First-principles data

We ran PBEsol (partly with r²SCAN force constants) + T-matrix on Zr on Si's site in 4H-SiC [P63mc] (4H polytype, quasi-cubic (k) Si site, neutral) (remark: not checked against measurements; from a small supercell, whose images affect the defect strongly) and found that its frequency of resonant phonon scattering is 4.0 THz.